We ran WC on Au3InSb2 (Cmcm, orthorhombic) and found that its mean density of states in a window of roughly ±0.4 eV centred on EF is 0.378 states/eV per atom. When Sc5S6 (C2/m) is calculated with DFT-LDA, the mean density of states in a window of roughly ±0.4 eV centred on EF is 0.421 states/eV per atom. We ran DFT-LDA on NiAuCuIn (F-43m) and found that its mean density of states in a window of roughly ±0.4 eV centred on EF is 0.438 states/eV per atom. We ran DFT (r2SCAN) on V3WCo4Ge4 (Pm, monoclinic) and found that its mean density of states in a window of roughly ±0.4 eV centred on EF is 0.773 states/eV per atom. When Y4BSeS2 (Imma, orthorhombic) (Imma order with 46% unlike pairs) is calculated with hybrid DFT (HSE06), the mean density of states in a window of roughly ±0.4 eV centred on EF is 0.234 states/eV per atom. We ran DFT (r2SCAN) on Ta3FeCo7Sn (R3m, rhombohedral) (at 3 GPa) and found that its mean density of states in a window of roughly ±0.4 eV centred on EF is 1.063 states/eV per atom, its spin polarisation in the vicinity of the Fermi level is -19.94 % and its maximum local spin moment is 2.236 μB. When Pt2PdNi4 (C2/m, monoclinic) (no spin) is calculated with DFT-LDA, the mean density of states in a window of roughly ±0.4 eV centred on EF is 2.043 states/eV per atom. We ran TASK on Pd8Sn3Pb (Pm, monoclinic) (-3% uniaxial strain along [100]) and found that its mean density of states in a window of roughly ±0.4 eV centred on EF is 0.339 states/eV per atom. We ran DFT (r2SCAN) on Cr3NbHf2N6 (P3m1) and found that its mean density of states in a window of roughly ±0.4 eV centred on EF is 0.242 states/eV per atom, its spin polarisation in the vicinity of the Fermi level is -18.23 % and its maximum local spin moment is 2.516 μB. When Fe3B (I-42m, tetragonal) is calculated with SOGGA, the mean density of states in a window of roughly ±0.4 eV centred on EF is 0.899 states/eV per atom, the spin polarisation in the vicinity of the Fermi level is 1.06 % and the maximum local spin moment is 1.849 μB. We ran GAM on Sn3Si3C8 (R3m, rhombohedral) and found that its mean density of states in a window of roughly ±0.4 eV centred on EF is 0.034 states/eV per atom. We ran hybrid DFT (HSE06) on Ta2Co9Ni (P4/mmm, tetragonal) and found that its mean density of states in a window of roughly ±0.4 eV centred on EF is 0.266 states/eV per atom, its spin polarisation in the vicinity of the Fermi level is 37.90 % and its maximum local spin moment is 1.677 μB.